DFT results

barium europium rhenium oxide (Ba2EuReO6) in Fm-3m, No. 225, (110) surface, 11.9 Å film by HSE (remark: not the ground state) -> valence band maximum below the vacuum level 3.45 eV
In4Se3S, Ga substituting for In (site 1 of 4) in a sheet, 25% Ga by GGA-PBEsol -> valence band maximum below the vacuum level 6.03 eV
silver zinc gallium sulfide (AgZn2GaS4) in I-42m, No. 121, (100) surface, 5.5 Å film by HSE -> valence band maximum below the vacuum level 6.69 eV
TlThTe2Br (010) surface in P21/m, No. 11, 6.7 Å film by r²SCAN -> valence band maximum below the vacuum level 5.50 eV
lead monoxide in P63mc, No. 186, 2D sheet, 4 layers by HISS (remark: doubtful) -> valence band maximum below the vacuum level 4.88 eV
InSbO3 in R-3, No. 148, 2D sheet, 2 layers by MS0 -> valence band maximum below the vacuum level 5.73 eV
ordered InP0.75Sb0.25, slab cut parallel to the (11-20) plane, about 11 Å thick ({110} on the underlying cubic axes) by GGA-PBEsol -> valence band maximum below the vacuum level 4.87 eV
Al2Mg2S2Se3, neutral Se vacancy (6-fold site) in a sheet, 36-atom cell by DFT-LDA -> valence band maximum below the vacuum level 3.30 eV
ordered Cd0.8Hg0.2Se (100) surface in I-4m2, No. 119, 8.6 Å film by GGA-PBEsol -> valence band maximum below the vacuum level 5.59 eV
dimagnesium silicate (010) surface in Fddd, No. 70, 9.3 Å film by GGA-PBEsol -> valence band maximum below the vacuum level 7.37 eV
Pb2SSe in P4/nmm, (110) surface, 12.3 Å film by GGA-PBEsol -> valence band maximum below the vacuum level 4.47 eV
ullmannite-type IrSbSe (001) surface, 9.3 Å film by r²SCAN -> valence band maximum below the vacuum level 5.00 eV